First-principles data

Zr2Ti2Si3Ge (space group Pm) (-1.2% biaxial strain in the (100) plane) was studied in DFT (LDA), where its DOS within ~0.2 eV of E$_F$ equals 0.321 states/eV per atom, its strain energy E$_s$ equals 4.120 meV per atom and its direction-averaged in-plane stress σ$_{ip}$ (positive for tension) equals -3.534 GPa.
EuIn$_2$Si$_2$ (space group P4mm) was studied in WC (remark: doubtful), where its DOS within ~0.2 eV of E$_F$ equals 0.390 states/eV per atom and its degree of spin polarisation around E$_F$ equals 45.39 %.
Se$_5$TaV (space group Pm) was studied in DFT-PBE, where its DOS within ~0.2 eV of E$_F$ equals 0.699 states/eV per atom, its degree of spin polarisation around E$_F$ equals 39.14 % and its max. atomic spin moment m$_s$ equals 0.931 μB.
Within DFT-PBE, NaAgHgO2 (space group I4mm) (at 2.5 GPa) is found to have a DOS within ~0.2 eV of E$_F$ of 0.116 states/eV per atom.
Ti$_2$O$_3$ (titanium(III) oxide) (space group R$\bar{3}$c) was studied in PW91 (remark: doubtful), where its DOS within ~0.2 eV of E$_F$ equals 0.432 states/eV per atom.
Within DFT-PBEsol, In$_2$NP (space group R3m) is found to have a DOS within ~0.2 eV of E$_F$ of 0.131 states/eV per atom.
SnTe$_4$Zn$_3$ (space group P4/mmm) (under 1 GPa) was studied in DFT (r2SCAN), where its DOS within ~0.2 eV of E$_F$ equals 0.260 states/eV per atom.
Within DFT-PBE, MoNbS$_4$ (space group P2/m) is found to have a DOS within ~0.2 eV of E$_F$ of 0.513 states/eV per atom.
Within SCAN, Si2GeSn (space group P3m1) is found to have a DOS within ~0.2 eV of E$_F$ of 0.016 states/eV per atom.
Si5Ge4Sn (space group R3m) (at 1 GPa) was studied in DFT (LDA), where its DOS within ~0.2 eV of E$_F$ equals 0.092 states/eV per atom.
O$_6$RuSr$_2$Ti (space group P4/mmm) (+0.75% biaxial strain parallel to (001)) was studied in DFT-PBE, where its DOS within ~0.2 eV of E$_F$ equals 0.370 states/eV per atom, its strain energy E$_s$ equals 1.328 meV per atom and its direction-averaged in-plane stress σ$_{ip}$ (positive for tension) equals 2.553 GPa.
Ge$_5$Sn (space group I$\bar{4}$m2) (+1.5% [001] uniaxial strain) was studied in DFT (LDA), where its DOS within ~0.2 eV of E$_F$ equals 0.053 states/eV per atom, its strain energy E$_s$ equals 1.309 meV per atom and its uniaxial tensile stress (negative in compression) equals 1.174 GPa.
Experiment gives HfC (Fm-3m) a shear modulus of 179 GPa (ceramic, 298 K, self-bonded sintered compact), a Young's modulus of 424 GPa (rock salt), a C11 of 500 GPa (B1 NaCl, 298 K), a C12 of 114 GPa (B1 NaCl, 298 K) and a C44 of 180 GPa (B1 NaCl, 298 K). B1 hafnium carbide was studied in DFT (r2SCAN), where its DOS within ~0.2 eV of E$_F$ equals 0.119 states/eV per atom, its modulus of rigidity (Hill average) equals 199.3 GPa, its polycrystalline Young's modulus (Hill) equals 473.6 GPa, its elastic stiffness coefficient c$_{11}$ equals 536.5 GPa, its elastic stiffness coefficient c$_{12}$ equals 111.9 GPa and its elastic stiffness coefficient c$_{44}$ equals 191.0 GPa.
hcp magnesium (space group P6$_3$/mmc) was studied in LDA (VWN), where its DOS within ~0.2 eV of E$_F$ equals 0.442 states/eV per atom.
Cu$_2$FN (space group P$\bar{4}$m2) was studied in vdW-DF-cx, where its DOS within ~0.2 eV of E$_F$ equals 0.312 states/eV per atom and its mean Fermi speed equals 3.560 10⁵ m/s.
ordered Zr$_{0.5}$Ti$_{0.5}$Ge$_{0.5}$Si$_{1.5}$ (space group C2) (-3% biaxial strain parallel to (001)) was studied in DFT-PBEsol, where its DOS within ~0.2 eV of E$_F$ equals 0.360 states/eV per atom.
MoReTe$_4$ (space group P$\bar{6}$m2) was studied in DFT (r2SCAN), where its DOS within ~0.2 eV of E$_F$ equals 0.329 states/eV per atom, its degree of spin polarisation around E$_F$ equals 74.98 % and its max. atomic spin moment m$_s$ equals 0.840 μB.
Al$_4$NiPt$_3$ (space group R3) (+0.5% biaxial strain parallel to (0001)) was studied in DFT-PBEsol, where its DOS within ~0.2 eV of E$_F$ equals 0.193 states/eV per atom, its strain energy E$_s$ equals 0.712 meV per atom and its direction-averaged in-plane stress σ$_{ip}$ (positive for tension) equals 1.579 GPa.
Within DFT-PBE, NiPtRu$_2$ (space group P3m1) is found to have a DOS within ~0.2 eV of E$_F$ of 1.339 states/eV per atom, a mean Fermi speed of 3.153 10⁵ m/s, a free-carrier plasma energy averaged over all directions of 6.067 eV, a ħω_p,ab of 6.398 eV, a ρ$_{0λ}$ averaged over transport directions of 6.049 10⁻¹⁶ Ω m² and a ρλ perpendicular to the c-axis of 5.591 10⁻¹⁶ Ω m².
Within PW91, NiHg (space group Pm-3m) is found to have a DOS within ~0.2 eV of E$_F$ of 0.602 states/eV per atom and a mean Fermi speed of 5.588 10⁵ m/s.
3R-copper scandium oxide (under 6 GPa) was studied in LAK, where its DOS within ~0.2 eV of E$_F$ equals 0.958 states/eV per atom and its mean Fermi speed equals 1.536 10⁵ m/s.
Ba$_2$NbO$_6$Ru (space group P4/mmm) (+2% [110] uniaxial strain) was studied in DFT-PBEsol, where its DOS within ~0.2 eV of E$_F$ equals 0.333 states/eV per atom, its degree of spin polarisation around E$_F$ equals -15.07 %, its max. atomic spin moment m$_s$ equals 0.727 μB, its strain energy E$_s$ equals 3.819 meV per atom and its uniaxial tensile stress (negative in compression) equals 4.787 GPa.
Within PBE+D3(BJ), SSe$_3$VW (space group P3m1) (keeping the WMoSSe$_3$ lattice) is found to have a DOS within ~0.2 eV of E$_F$ of 0.213 states/eV per atom, a degree of spin polarisation around E$_F$ of -18.48 % and a max. atomic spin moment m$_s$ of 0.806 μB.
Within DFT-PBE, a 2D sheet of ordered GeSTe$_{0.5}$Se$_{0.5}$ (under an in-plane biaxial strain of +1.6%) is found to have a DOS within ~0.2 eV of E$_F$ of 0.322 states/eV per atom, a strain energy E$_s$ of 5.049 meV per atom and a mean in-plane 2D stress (positive = tensile) of 1.349 N/m.
ordered Ge$_{0.5}$Si$_2$Sn$_{0.5}$C$_2$ (space group Imm2) (+2% biaxial strain parallel to (001)) was studied in DFT (LDA), where its DOS within ~0.2 eV of E$_F$ equals 0.093 states/eV per atom and its direction-averaged in-plane stress σ$_{ip}$ (positive for tension) equals 5.667 GPa.
Within rSCAN, Se$_5$WZr (space group I4mm) is found to have a DOS within ~0.2 eV of E$_F$ of 0.539 states/eV per atom.
ZrReSi (space group P-62m) (at 3 GPa) was studied in DFT-PBE, where its DOS within ~0.2 eV of E$_F$ equals 0.270 states/eV per atom.
AlBiPd$_4$Y$_4$ (space group P4/m) was studied in WC, where its DOS within ~0.2 eV of E$_F$ equals 0.574 states/eV per atom.
Zn2FeSi (space group Fm-3m) was studied in DFT (LDA) (remark: not the ground state), where its DOS within ~0.2 eV of E$_F$ equals 0.785 states/eV per atom, its mean Fermi speed equals 3.206 10⁵ m/s, its degree of spin polarisation around E$_F$ equals -45.78 % and its max. atomic spin moment m$_s$ equals 1.226 μB.
Within DFT-PBEsol, InAl2 (space group I4/mmm) is found to have a DOS within ~0.2 eV of E$_F$ of 0.448 states/eV per atom.
Within PW91, NiPdSi$_2$ (space group P2$_1$/m) (+0.75% biaxial strain parallel to (001)) is found to have a DOS within ~0.2 eV of E$_F$ of 0.322 states/eV per atom, a strain energy E$_s$ of 1.058 meV per atom and a direction-averaged in-plane stress σ$_{ip}$ (positive for tension) of 1.704 GPa.
Measurements on unstrained FePd (CuAu (L1_0) type, ordered, P4/mmm) find an ordered moment of 2.9 μB (for Fe, extrapolated to 0 K, neutron diffraction and magnetization). Within DFT-PBEsol, FePd (space group P63/mmc) (+3.6% shear strain between [1-100] and [0001]) is found to have a DOS within ~0.2 eV of E$_F$ of 0.785 states/eV per atom, a mean Fermi speed of 3.637 10⁵ m/s, a degree of spin polarisation around E$_F$ of -63.76 %, a max. atomic spin moment m$_s$ of 2.841 μB, a strain energy E$_s$ of 3.522 meV per atom and a shear stress τ of 2.379 GPa.